Simulation summary

otherwise H-terminated Si(110), band of the bend of SiH bonded to Ge and two Si (2 modes per cell) at the reacting site after the step GeH4(g) → GeH3* + H* (at two bonded surface atoms (bare Ge and bare Ge)), computational cell 1.3 nm² in area / r2SCAN+rVV10 (remark: the product may have lower forms) / lowest harmonic frequency in the band 625 cm⁻¹ / highest harmonic frequency in the band 630 cm⁻¹
adsorbate-free Mo(110), band of the symmetric Mo-N stretch of NH2 bonded to two Mo (2 modes per cell) at the reacting site after the step N2H4 → NH2* + NH2* (N2H4 dissociates at its N-N bond), computational cell 1.1 nm² in area / r2SCAN+rVV10 (remark: such values missed their lab check in r2SCAN+rVV10; the product may have lower forms) / lowest harmonic frequency in the band 499 cm⁻¹ / highest harmonic frequency in the band 513 cm⁻¹